Simulation summary

* Mo substituting for Al at the Σ3 (111)[1-10] symmetric tilt grain boundary in CsCl-type NiAl, solute coverage of 1.76 nm⁻²: RPBE (remark: not checked against measurements) segregation energy from the same sort of site in bulk NiAl (negative if bound) at the most stable site -0.64 eV